Simulation summary

## amorphous InGaZnO4 (cooled at 270 K/ps), O atom (bonded to 1 In, 1 Ga and 2 Zn at 1.91 to 2.29 Å), defect-free, quenched sample 8
LAK on r2SCAN geometries results
remark: such values missed their lab check; a learned potential made the glass
oxygen-17 quadrupolar coupling C_Q: -4.22 MHz